{"formula": "GaSe 4-layer slab, AbbA/BccB/CaaC/BccB stacking", "case": "atomic planes listed from the bottom, A/B/C for anions and a/b/c for cations", "xc": "HSE06-D3(BJ) on r²SCAN+rVV10 geometries", "remark": "not checked against measurements", "electrostatic potential offset between vacuum plateaus (top minus bottom) [mV]": -15.5, "P_2D (out of plane, positive upward) [pC/m]": -0.137}